Calculated properties

formula, case, method, remark, "dopant or impurity segregation energy, bulk Ru substitutional site as zero (negative if trapped) [eV]"
hcp Ru (202̄1)[12̄10] symmetric tilt grain boundary containing Ti, "replacing ruthenium 3.5 Å from the grain-boundary plane, one solute atom for every 0.72 nm²", r2SCAN meta-GGA, this method missed its lab check, 0.02
"Ta at the Ru/TiN coincidence phase boundary, (0001) plane of Ru against the Ti-terminated (111) plane of TiN", "solute on the most compressed Ru site, one per 1.01 nm², 16:13 cell match, 13.9° rotation, TiN strain 0.3% and 0.3%", r2SCAN meta-GGA, "not checked against measurements; an idealized interface, with no sites tried inside the TiN", 0.03